Simulation summary

When Mo2BC (Cmcm) is measured, the Young's modulus is 460 GPa (orthorhombic).
Q: What does r2SCAN+D4 give for Mo2BC (space group Cmcm, No. 63)?
A: The shear modulus of a randomly oriented polycrystal is 201 GPa, the orientation-averaged Young's modulus is 504 GPa, the polycrystalline Poisson's ratio ν is 0.253, the elastic stiffness coefficient c11 is 570 GPa, the elastic stiffness coefficient c12 is 214 GPa and the elastic stiffness coefficient c13 is 226 GPa.

Task: estimate the HSE06 hybrid DFT result for Pb4(BO3)2(SO4) (space group P2_1/c, No. 14).
Answer: unit-cell edge length a 7.038 Å, length of lattice vector b 16.071 Å, c lattice constant 9.634 Å and unit cell parameter beta 109.31 deg

Task: estimate the LAK result for AlV4S8 (space group F-43m, No. 216).
Answer: spin contribution to the V magnetic moment 1.60 Bohr magnetons

Q: What does optB86b-vdW give for zircon-type YbPO4?
A: The spin contribution to the Yb magnetic moment is 0.81 Bohr magnetons.